Simulation summary

| formula | space group | case | functional | remark | result | measured |
|---|---|---|---|---|---|---|
| Co1 Cu2 | No. 63 | - | DFT-PBEsol | - | magnetic moment per atom 0.51 μB/atom | - |
| Ca1 P2 Rb2 Sr1 | No. 115 | - | BEEF-vdW | - | bulk modulus B 21 GPa | - |
| Pd3Pt3Cu4 | P2/c | 2 + 2 superlattice | EAM (force field) | - | volume 13.7 Å³/atom | - |
| Cu1 Dy1 O1 Te1 | No. 129 | - | DFT-PBEsol | - | formation energy per atom -1.82 eV/atom | - |
| N2 Nb1 Ta1 | No. 57 | 2/2 SL | r2SCAN-L | doubtful: it includes the strain energy of another functional's geometry | formation energy per atom -1.24 eV/atom | - |
| NiPtCu6 | I4mm | 1 + 1 superlattice | PET-OMat-S (machine-learned potential) | - | G_VRH 56.04 GPa; E_VRH 150.9 GPa; ω_max(Γ) of the simulation cell 250.1 cm-1; ν (Hill average) 0.347; polycrystalline P-wave velocity 4.697 km s⁻¹; polycrystalline transverse sound velocity 2.276 km s⁻¹ | - |
| Mn1 Ti1 W1 | No. 107 | - | SCAN+rVV10 | - | volume 13.9 Å³/atom | - |
| Ag1 Ba1 S2 | No. 63 | - | TM | doubtful: it includes the strain energy of another functional's geometry | formation energy per atom -1.11 eV/atom | - |
| F1 I2 La1 | - | two-dimensional structure | HSE12 | - | calculated bandgap 4.15 eV | - |
| Co1 Fe4 Mn1 Ni2 Pt4 | No. 99 | 1/1 SL | DFT (r2SCAN) | - | volume 13.2 Å³/atom | - |
| Ru1 Ta1 | No. 129 | - | DFT (r2SCAN) | - | lattice parameter along the a axis 3.155 angstrom; unit-cell parameter c 6.436 angstrom; mass density 14.62 g/cm^3; mean nearest-neighbour distance 2.623 angstrom; average bond length from Ta to its 14 closest atoms 2.934 angstrom | Ru1 Ta1 (L1_0, P4/mmm): density 14.83 g/cm³ |
| Ge1 Si1 Y1 | No. 191 | 2/2 SL | HSE12s | - | calculated bandgap 0.00 eV | - |
| Co3 Ni3 Ru2 Ta2 Ti2 | No. 160 | 1/1 SL | hybrid DFT (HSE06) | - | volume 13.0 Å³/atom | - |
| AgGaSeS | Pmm2 | 1 + 1 superlattice | hybrid DFT (HSE06) | - | G_VRH 21.59 GPa; E_VRH 57.83 GPa; ν (Hill average) 0.340; polycrystalline P-wave velocity 4.159 km s⁻¹; polycrystalline transverse sound velocity 2.050 km s⁻¹; Debye temperature (elastic) 239.8 K | - |
| Co1 Fe1 Ta2 Zr2 | No. 90 | 1/1 SL | MS2 | doubtful: it includes the strain energy of another functional's geometry | formation energy per atom -0.10 eV/atom | - |
| Bi4 S1 Te2 | No. 166 | - | LAK | - | calculated bandgap 0.00 eV | - |